We ran r²SCAN on HSE06 geometries on aluminum on the hafnium site paired with yttrium on the hafnium site in baddeleyite-type HfO2 (charge -1, spin 1/2, about C1 symmetry, nucleus: Y with 7 O at 2.14 to 2.53 Å, part of the defect, 2.53 Å from the atom with the most spin) (remark: this charge is never the stable one) and found that its Voronoi spin population of the atom is 0.009 electrons. We ran PBE0-D3(BJ) on r²SCAN+rVV10 geometries on the reaction Si-O + NH3 → Si-NH2 + H-O of one molecule with one Si-O bond in amorphous SiO2 of low density (at one 1.61 Å bond picked as typical, with the attacked Si bonded to 4 O, and the leaving O to 2 Si at an angle of 146° to the bond) (remark: barely checked against measurements; the glass is a bond-switching model; probably about 0.2 eV too low, to judge by coupled cluster on molecules; the starting state may be no true minimum) and found that its activation energy relative to the molecule's lowest-energy state next to the bond is 2.10 eV.